Calculated properties

r2SCAN run on amorphous InGaZnO4 with a low mass density of 4.75 g cm⁻³, O atom (bonded to 2 In and 2 Zn; 3.52 Å from the defect) at interstitial H (charge +1; as a hydroxyl; nearest metals In at 2.8 Å, In at 2.8 Å, Ga at 2.8 Å, In at 2.9 Å and Ga at 2.9 Å) (remark: such values missed their lab check; a learned potential made the glass) finished: quadrupole coupling C_Q of ¹⁷O = -2.85 MHz, field-gradient asymmetry η = 0.61
LAK on r²SCAN geometries run on amorphous In-Ga-Zn oxide (In:Ga:Zn = 4:1:1), O atom (bonded to 3 In and 1 Zn; 3.38 Å from the defect) (the lower in coupling of 2 such) at interstitial H (charge +1; as a hydroxyl; nearest metals In at 2.3 Å, In at 2.6 Å, Zn at 2.6 Å, In at 2.6 Å and In at 2.8 Å) (remark: such values missed their lab check; a learned potential made the glass) finished: quadrupole coupling C_Q of ¹⁷O = -2.04 MHz
HSE06 on r²SCAN geometries run on amorphous In-Zn mixed oxide with a molar In-to-Zn ratio of 1:2, O atom (neighbours Zn at 2.04 Å (which has 4 O), In at 2.06 Å (4 O), In at 2.13 Å (4 O); 1.87 Å from the defect) at an O vacancy (charge +2; the missing O was bonded to 4 In; nearest metals In at 2.1 Å, In at 2.2 Å, In at 2.4 Å, In at 2.8 Å and Zn at 3.0 Å) (remark: such values missed their lab check; a learned potential made the glass; includes a lasting rearrangement of the glass) finished: quadrupole coupling C_Q of ¹⁷O = 3.27 MHz, field-gradient asymmetry η = 0.65
LAK on r²SCAN geometries run on amorphous In-Ga-Zn-O (In:Ga:Zn = 2:1:1), O atom (bonded to 1 In, 1 Ga and 1 Zn; 2.92 Å from the defect) at an O vacancy holding one H (charge -1; as H on metal; the missing O was bonded to 2 In and 2 Zn; nearest metals Zn at 1.5 Å, Zn at 2.1 Å, In at 2.5 Å, In at 2.5 Å and In at 2.9 Å) (remark: such values missed their lab check; a learned potential made the glass; it may ionize in a larger cell; metals trap two of the electrons, and in HSE06 such forms are almost never as stable as charge +1; includes a lasting rearrangement of the glass) finished: quadrupole coupling C_Q of ¹⁷O = 4.16 MHz
LAK on r²SCAN geometries run on amorphous In-Ga mixed oxide with a molar In-to-Ga ratio of 3:1, O atom (bonded to 2 In and 1 Ga; 3.96 Å from the defect) at interstitial H (charge -1; as a hydroxyl; nearest metals Ga at 2.5 Å, Ga at 2.5 Å, In at 2.5 Å, In at 2.6 Å and In at 2.7 Å) (remark: such values missed their lab check; a learned potential made the glass; metals trap two of the electrons, and in HSE06 such forms are almost never as stable as charge +1) finished: quadrupole coupling C_Q of ¹⁷O = 5.66 MHz
r2SCAN run on amorphous In-Zn oxide (In:Zn = 1:5), O atom (bonded to 1 In and 4 Zn at 1.91 to 2.31 Å), defect-free, quenched sample 2 (remark: such values missed their lab check; a learned potential made the glass) finished: quadrupole coupling C_Q of ¹⁷O = 2.52 MHz, field-gradient asymmetry η = 0.66
HSE06 on r²SCAN geometries run on amorphous In-Ga-Zn-O (In:Ga:Zn = 3:1:2), O atom (bonded to 1 In, 1 Ga and 1 Zn; 3.44 Å from the defect) at an O vacancy holding one H (charge -1; as H on metal; the missing O was bonded to 2 In and 2 Zn; nearest metals In at 1.3 Å, In at 1.7 Å, In at 2.8 Å, Zn at 3.8 Å and Ga at 3.8 Å) (remark: such values missed their lab check; a learned potential made the glass; metals trap two of the electrons, and in HSE06 such forms are almost never as stable as charge +1) finished: quadrupole coupling C_Q of ¹⁷O = 6.10 MHz
r2SCAN run on amorphous In-Ga-Zn oxide (In:Ga:Zn = 1:1:4), O atom (bonded to 2 In and 1 Zn; 2.86 Å from the defect) at an O vacancy (charge 0; the missing O was bonded to 1 In, 1 Ga and 2 Zn; nearest metals Ga at 1.6 Å, Zn at 1.7 Å, In at 2.4 Å, Zn at 2.6 Å and Zn at 3.3 Å) (remark: such values missed their lab check; a learned potential made the glass) finished: quadrupole coupling C_Q of ¹⁷O = 5.24 MHz, field-gradient asymmetry η = 0.48
r2SCAN run on amorphous In-Ga-Zn-O (In:Ga:Zn = 1:3:2), O atom (bonded to 1 In and 2 Ga; 3.92 Å from the defect) at interstitial H (charge +1; as a hydroxyl; nearest metals Zn at 2.2 Å, Zn at 2.4 Å, Ga at 2.4 Å, Zn at 2.5 Å and Zn at 2.5 Å) (remark: such values missed their lab check; a learned potential made the glass) finished: quadrupole coupling C_Q of ¹⁷O = 5.23 MHz, field-gradient asymmetry η = 0.52
LAK on r²SCAN geometries run on amorphous In-Ga-Zn-O (In:Ga:Zn = 5:1:6), O atom (bonded to 4 Zn at 1.91 to 2.34 Å), quenched structure 1, no defects (remark: such values missed their lab check; a learned potential made the glass) finished: quadrupole coupling C_Q of ¹⁷O = 4.21 MHz
LAK on r²SCAN geometries run on amorphous In-Ga-Zn-O (In:Ga:Zn = 1:2:1), O atom (bonded to 2 Ga and 1 Zn; 2.93 Å from the defect) at interstitial H (charge -1; as H on metal; nearest metals Ga at 1.5 Å, Ga at 2.7 Å, In at 2.8 Å, Ga at 3.0 Å and Ga at 3.0 Å) (remark: such values missed their lab check; a learned potential made the glass; usually not the lowest form at this charge; includes a lasting rearrangement of the glass) finished: quadrupole coupling C_Q of ¹⁷O = 4.78 MHz
LAK on r²SCAN geometries run on amorphous In-Zn mixed oxide with a molar In-to-Zn ratio of 1:1, O atom (bonded to 3 In and 1 Zn at 2.06 to 2.36 Å), quenched structure 2, no defects (remark: such values missed their lab check; a learned potential made the glass) finished: quadrupole coupling C_Q of ¹⁷O = 1.71 MHz
LAK on r²SCAN geometries run on amorphous In-Ga-Zn-O (In:Ga:Zn = 1:3:6), O atom (bonded to 4 Zn; 2.72 Å from the defect) at interstitial H (charge -1; as H on metal; nearest metals Zn at 1.6 Å, Zn at 1.7 Å, Zn at 2.7 Å, Zn at 3.0 Å and Zn at 3.0 Å) (remark: such values missed their lab check; a learned potential made the glass; usually not the lowest form at this charge) finished: quadrupole coupling C_Q of ¹⁷O = 1.80 MHz
HSE06 on r²SCAN geometries run on amorphous In-Ga-Zn-O (In:Ga:Zn = 10:1:1), O atom (bonded to 2 In and 1 Zn; 2.76 Å from the defect) at an O vacancy (charge 0; the missing O was bonded to 2 In and 1 Zn; nearest metals In at 1.7 Å, In at 1.9 Å, Zn at 2.1 Å, In at 3.4 Å and In at 3.5 Å) (remark: such values missed their lab check; a learned potential made the glass; it may ionize in a larger cell) finished: quadrupole coupling C_Q of ¹⁷O = 5.00 MHz
r²SCAN with semicore states run on amorphous In-Ga mixed oxide with a molar In-to-Ga ratio of 1:1, O atom (bonded to 4 In at 2.18 to 2.35 Å), quenched structure 1, no defects (remark: such values missed their lab check; a learned potential made the glass) finished: quadrupole coupling C_Q of ¹⁷O = 1.78 MHz
r²SCAN with semicore states run on amorphous In-Ga-Zn-O (In:Ga:Zn = 3:1:1), O atom (bonded to 2 In, 1 Ga and 1 Zn at 1.95 to 2.35 Å), quenched structure 2, no defects (remark: such values missed their lab check; a learned potential made the glass; the sign means little, as η is near 1) finished: quadrupole coupling C_Q of ¹⁷O = -1.96 MHz
r2SCAN run on amorphous In-Ga-Zn-O (In:Ga:Zn = 1:1:2), O atom (bonded to 2 Ga and 1 Zn at 1.85 to 2.04 Å), quenched structure 6, no defects (remark: such values missed their lab check; a learned potential made the glass) finished: quadrupole coupling C_Q of ¹⁷O = 5.85 MHz, field-gradient asymmetry η = 0.30
r2SCAN run on amorphous In-Ga-Zn oxide (In:Ga:Zn = 2:2:1), O atom (bonded to 1 In, 1 Ga and 1 Zn; 2.91 Å from the defect) at interstitial H (charge +1; as a hydroxyl; nearest metals Ga at 2.2 Å, Ga at 2.5 Å, Ga at 2.7 Å, In at 2.8 Å and Ga at 3.3 Å) (remark: such values missed their lab check; a learned potential made the glass) finished: quadrupole coupling C_Q of ¹⁷O = 4.99 MHz, field-gradient asymmetry η = 0.26
r2SCAN run on amorphous Ga-Zn mixed oxide with a molar Ga-to-Zn ratio of 1:2, O atom (bonded to 2 Ga and 1 Zn; 3.35 Å from the defect) at an O vacancy (charge 0; the missing O was bonded to 1 Ga and 2 Zn; nearest metals Ga at 1.5 Å, Zn at 1.6 Å, Zn at 2.0 Å, Ga at 3.1 Å and Zn at 3.6 Å) (remark: such values missed their lab check; a learned potential made the glass) finished: quadrupole coupling C_Q of ¹⁷O = 5.64 MHz, field-gradient asymmetry η = 0.31
LAK on r²SCAN geometries run on amorphous In-Ga-Zn-O (In:Ga:Zn = 2:1:3), O atom (bonded to 2 In and 1 Ga at 1.89 to 2.23 Å), quenched structure 2, no defects (remark: such values missed their lab check; a learned potential made the glass) finished: quadrupole coupling C_Q of ¹⁷O = 4.53 MHz
r2SCAN run on amorphous In-Ga oxide (In:Ga = 1:5), O atom (bonded to 1 In and 2 Ga; 3.74 Å from the defect) at interstitial H (charge +1; as a hydroxyl; nearest metals Ga at 2.5 Å, Ga at 2.5 Å, Ga at 2.7 Å, Ga at 2.8 Å and Ga at 3.1 Å) (remark: such values missed their lab check; a learned potential made the glass) finished: quadrupole coupling C_Q of ¹⁷O = -4.70 MHz, field-gradient asymmetry η = 0.74
LAK on r²SCAN geometries run on amorphous In-Ga-Zn-O (In:Ga:Zn = 2:3:1), O atom (bonded to 1 In, 1 Ga and 2 Zn; 3.34 Å from the defect) at an O vacancy (charge 0; the missing O was bonded to 1 In and 3 Ga; nearest metals In at 1.8 Å, Ga at 2.0 Å, Ga at 2.3 Å, Ga at 2.3 Å and Zn at 3.5 Å) (remark: such values missed their lab check; a learned potential made the glass; the sign means little, as η is near 1) finished: quadrupole coupling C_Q of ¹⁷O = 3.42 MHz
r2SCAN run on amorphous In-Ga-Zn-O (In:Ga:Zn = 4:2:3), O atom (bonded to 2 In and 2 Ga; to 1 In and 2 Ga without the defect; 3.98 Å from the defect) at interstitial H (charge -1; as a hydroxyl; nearest metals In at 2.4 Å, In at 2.5 Å, Ga at 2.9 Å, Ga at 2.9 Å and In at 3.1 Å) (remark: such values missed their lab check; a learned potential made the glass; it may ionize in a larger cell; metals trap two of the electrons, and in HSE06 such forms are almost never as stable as charge +1; includes a lasting rearrangement of the glass) finished: quadrupole coupling C_Q of ¹⁷O = 2.60 MHz, field-gradient asymmetry η = 0.47
HSE06 on r²SCAN geometries run on amorphous In-Ga mixed oxide with a molar In-to-Ga ratio of 1:2, O atom (bonded to 3 In and 1 Ga; 3.63 Å from the defect) at interstitial H (charge +1; as a hydroxyl; nearest metals Ga at 2.4 Å, Ga at 2.5 Å, In at 2.6 Å, In at 2.9 Å and In at 3.1 Å) (remark: such values missed their lab check; a learned potential made the glass) finished: quadrupole coupling C_Q of ¹⁷O = 2.82 MHz